A freestanding 0.62 nm (110) film of CoSi in P2_13 (12 atomic layers, both faces Si-terminated and cut 0.58 Å above the next Co/Si layer, with 3.7 H atoms/nm² adsorbed in an ordered layer on the top face) was studied in r2SCAN (remark: magnetic here, unlike the bulk, perhaps spuriously), where its z(H) − z(highest film atom) equals 0.13 angstrom and its minimum distance between adsorbed H and its nearest Co neighbor equals 1.63 angstrom.